Q: What does r²SCAN with HSE06 band edges give for Cl on O's site in Al4TiO8 (space group C2/m) (site 4i at 0.44 0 0.08, in the growth that favours it most) (remark: further charges may be stable)?
A: The formation energy in the +1 charge state with the Fermi level at the valence band maximum is -2.15 eV and the formation energy in the 0 charge state with the Fermi level at the valence band maximum is 0.86 eV.

Task: estimate the r²SCAN+rVV10 with HSE06 band edges result for C on Sb's site in Cd2Sn2SbP3 (space group C2) (in the growth that favours it most).
Answer: formation energy in the 0 charge state with the Fermi level at the valence band maximum 3.20 eV and formation energy in the -1 charge state with the Fermi level at the valence band maximum 3.22 eV